Simulation summary

We ran r2SCAN on ZrCoAl2 [Pnma] and found that its shortest Co–Al bond length is 2.41 Å and its shortest Zr–Co bond length is 2.59 Å.
When the Sr-Ni-Ga compound SrNiGa3 [#63] is calculated with r2SCAN, the shortest Ni–Ga bond length is 2.41 Å and the shortest Sr–Ga bond length is 3.14 Å.
We ran r2SCAN on the strontium manganese iron phosphide SrMnFeP2 [#119] and found that its shortest Fe–P bond length is 2.34 Å, its shortest Mn–P bond length is 2.34 Å and its shortest Sr–P bond length is 3.27 Å.
We ran r2SCAN+rVV10 on K2Au2P2Se6 [#12] and found that its shortest P–Se bond length is 2.14 Å, its shortest Au–Se bond length is 2.42 Å and its shortest K–Se bond length is 3.35 Å.
When YTiF6 [Immm] is calculated with r2SCAN+U, the shortest Ti–F bond length is 1.97 Å and the shortest Y–F bond length is 2.16 Å.
We ran r2SCAN on Nb2C [Pbcn] and found that its shortest Nb–C bond length is 2.18 Å.
When the copper gold bromide Cu2AuBr8 [#12] is calculated with r2SCAN+U+rVV10, the shortest Cu–Br bond length is 2.32 Å and the shortest Au–Br bond length is 2.47 Å.
When the Dy-Tl compound DyTl3 [#221] is calculated with r2SCAN, the shortest Dy–Tl bond length is 3.34 Å.